Computed values

At the RPBE//rev-vdW-DF2 level, SiH2F2* → SiHF2* + H* on Si-terminated HfSi(210) (b < c < a) (remark: not checked against measurements) shows a reaction energy (each species adsorbed separately) of 0.38 eV.

According to RPBE on rescaled rev-vdW-DF2 geometries, one Pd_N substitutional defect at 4.3 Å depth under the TiN(100) surface (remark: the same calculation in rev-vdW-DF2 missed its lab check on pure metals) has a substitution energy (Pd taken from solid Pd, N returned to gaseous NH3 minus 3/2 H2) of 5.45 eV.

At the DFT (PBEsol) level, the band of the Ru-C stretch of C bonded to O and Ru (one mode per cell) at the reacting site after the step Ni(CO)4 → Ni(CO)3* + CO* on bare Ru(0001) surface (1.0 nm² cell) (remark: not checked against measurements; the product may have lower forms) shows an infrared intensity (per cell, field normal to the surface) of 1.9 km/mol.

According to r²SCAN molecular dynamics, the recoil ejection of Al2Cl5 from the surface of hydroxylated α-Al2O3(0001), with 15.3 bridging OH per nm², then modified (OH replaced by Cl: 15.3 per nm²) (kick along the outward normal to the group Al2Cl5 as a whole, which has 2 Al-Cl bonds to the surface and whose Al lies 1.71 Å below the highest atom, 1.37 nm² cell at 0 K, one trajectory after a recoil of 3.395 eV) has an angle of its flight from the normal (as the Al3Cl9 comes clear) of 49 degrees, a kinetic energy of its lateral motion (as the Al3Cl9 comes clear) of 0.42 eV, a kinetic energy of its rotation and vibration (as the Al3Cl9 comes clear) of 1.07 eV, a kinetic energy of the slab (as the Al3Cl9 comes clear) of 0.63 eV and a largest displacement in the slab (as the Al3Cl9 comes clear) of 2.15 Å.

According to PBEsol ΔSCF on r²SCAN+rVV10 geometries, a surface O atom (bonded to 3 W, and to Mo of the adsorbate; 0.1 Å above the adsorbate-free surface's top heavy atom) beside the adsorbed product of the step MoO2Cl2 → MoO2Cl* + Cl* on W(110)-(2×1) with 0.5 ML of O in threefold hollow sites (coverage 0.88 per nm²) (remark: its lab check passed, but had no case like this; the product may have lower forms) has a core-level O 1s binding energy (from the Fermi level, calibrated to one measured line) of 531.27 eV.

According to hybrid DFT (HSE06), a Cu atom occupying a B lattice site in c-boron nitride (charge -1, spin 1/2, about Cs symmetry, nucleus: N with 3 B at 1.49 to 1.51 Å and 1 Cu at 1.81 Å, 1.81 Å from the atom with the most spin, mean of 2 alike) has a net p spin on the atom (in its PAW sphere) of 0.055 electrons.

According to transition-state theory on RPBE with PBEsol's prefactor, an isolated Zn adatom at a close-packed step edge of Ta(110) (remark: the same calculation in r2SCAN+rVV10 missed its lab check on barriers) has a rate per path of hopping along the step's foot (25 °C) of 9.4e+08 s⁻¹, a rate per path of hopping along the step's foot (100 °C) of 4.4e+09 s⁻¹, a rate per path of hopping along the step's foot (250 °C) of 2.6e+10 s⁻¹ and a rate per path of hopping along the step's foot (400 °C) of 6.8e+10 s⁻¹.

According to r²SCAN with semicore states, an O atom (bonded to 1 In, 1 Ga and 1 Zn at 1.84 to 2.15 Å) in In-Ga-Zn oxide (amorphous, 1:2:1 metal atomic ratio) (defect-free, quenched sample 6) (remark: such values missed their lab check; a learned potential made the glass) has a quadrupole coupling C_Q of ¹⁷O of 4.71 MHz.

At the r²SCAN+rVV10 level, the band of the bend of OH bonded to Si (the 2nd highest in wavenumber of 3 such; one mode per cell) at the reacting site before the step O-H* + SiMe3(NC4H8) → O-SiMe2(NC4H8)* + CH4 on amorphous SiO2 with 4.1 OH per nm² (1.5 nm² cell) (remark: not checked against measurements; one small patch, and a learned potential made the glass) shows an infrared intensity (per cell, field normal to the surface) of 13 km/mol.

At the DD-PBE0 on r²SCAN geometries level, a single interstitial Sb atom in a-SiBCN:H with 8% H (mean over cells' lowest sites) (remark: not checked against measurements; the glass is a bond-switching model; the guest binds to a flaw of the glass in some cells; charge or spin leaves the guest in some cells; an electronic state is unsure) shows a transition level above valence band (+3/+1) of 1.53 eV and a transition level above valence band (0/-1) of 2.68 eV.

According to r²SCAN with HSE06 band edges, a Co atom occupying a Zr lattice site in rhombohedral PZT 50/50 (#160) (remark: such peaks were too low in GaN; this method missed its lab check on levels) has an emission peak if radiative (electron capture at charge 0) of 2.32 eV.

At the r²SCAN+rVV10 level, the reaction H2O → OH* + H* (dissociative adsorption) on bare beta-Ga2O3(010) (1.37 nm² cell) (remark: not checked against measurements) shows an adsorption energy before reaction (negative if bound) of -1.75 eV, a reaction energy (from the separated reactants to the product) of -1.85 eV and a reaction energy (from the separated reactants to the product, at the best site found) of -2.69 eV.